compound, symmetry, case, functional, result
Pb2Sn2S3Te, P-1, "neutral S-on-Pb antisite, 32-atom cell", SCAN, theoretical largest spacing between adjacent energy levels near the Fermi level 0.447 eV; theoretical energy of the lowest unoccupied state relative to the highest occupied state 0.447 eV
Cd4MgS5, I-4m2, "(100) slab, slab thickness = 4.1 Å", PBEsol, theoretical smallest direct gap 2.226 eV